Simulation summary

Crystal	Symmetry	Theory	Result
MgSc2ZrN4	I-42m	r2SCAN+D3(BJ)-ATM	hole mass (harmonic mean over directions) 1.831 m_e
AuRbCsAs	Ama2	r2SCAN meta-GGA	hole mass (harmonic mean over directions) 1.561 m_e; highest zone-centre vibration of the computed cell 201.9 cm⁻¹